Computed values

amorphous InGaZnO4 quenched at 270 K/ps, O atom (of a hydroxyl; neighbours Zn at 2.08 Å (which has 5 O), Zn at 2.11 Å (4 O), In at 2.19 Å (5 O); H at 0.975 Å; 0.98 Å from the defect) at interstitial H (charge +1; as a hydroxyl; nearest metals Zn at 2.5 Å, Zn at 2.5 Å, In at 2.7 Å, Ga at 3.0 Å and Ga at 3.0 Å) by LAK ΔSCF on r2SCAN geometries (remark: a learned potential made the glass; without the cell's charged background, about 0.2 eV higher per unit of positive charge) -> O 1s core-level shift (CLS) from the mean O binding energy in the pristine film 2.04 eV